Calculated properties

Calculations on AgPt8 (space group No. 139) with DFT (PBEsol) yield a calculated energy gap of 0.0 eV.
With DFT (PBEsol), we obtain for Bi replacing Ca in Nb2Ca2O7 (space group No. 12) (1 in every 6 substituted) (remark: doubtful: the result may have an error that comes from the set-up or the analysis) a highest spin moment of any atom of 0.127 Bohr magnetons.